Simulation summary

orthorhombic HfO2 (Pca21), W_Hf center, charge -1, spin 3/2, about C1 symmetry, nucleus: O with 2 Hf at 2.09 to 2.11 Å and 1 W at 2.13 Å, 2.13 Å from the atom with the most spin
functional: HSE
remark: the electron may be partly the host's own
isotropic ¹⁷O HFCC: 1.80 MHz
A_dip(¹⁷O) (A∥ = A_iso + 2A_dip): 1.57 MHz
¹⁷O quadrupole coupling constant: 2.23 MHz
asymmetry parameter η: 0.87
atomic spin population (Voronoi partitioning): 0.091 electrons
s-projected spin magnetization within the atom's PAW sphere: -0.001 electrons

beta-Si3N4 (0001) (clean surface), surface Si atom (bonded to H and 3 N; 0.2 Å below the adsorbate-free surface's top heavy atom; one of 2 alike) beside reacted GeH4 (split into GeH3 (on N and Si) and H (on Si)), 0.67 nm⁻² coverage
functional: PBEsol ΔSCF on r2SCAN+rVV10 geometries
remark: its lab check passed, but had no case like this; the surface is metastable, as it has a lower form; other products may be lower
Si 2p3/2 binding energy (referenced to the vacuum level of the adsorbate-free surface, calibrated to one measured line): 107.06 eV
Si 2p3/2 core-level shift with respect to the substrate line: 0.33 eV

ferroelectric LiTaO3 (R3c), Sb on Ta's site
functional: DD-RSH-CAM
remark: a further charge may be stable
most positive thermodynamically stable charge state: 1 e

polar orthorhombic (Pca21) HfO2 with La on 12.5% of the cation sites and F on 6.25% of the anion sites, stress-free, one quasi-random Hf28La4O60F4 cell, single domain, axis 1 the long one and 3 along the polarization as counted from fluorite
functional: HSE
remark: not checked against measurements
C44: 83 GPa
C55: 75 GPa
C66: 100 GPa